First-principles data

SevenNet-0 (machine-learned potential) gives ZnCo3Ca2 (R-3m, rhombohedral) a volume of 16.5 Å³ per atom.
SevenNet-0+D3(BJ) (machine-learned potential) gives CuGaCl4 (P-1) a lowest optical phonon at the zone centre (negative if imaginary) of 34.64 cm⁻¹.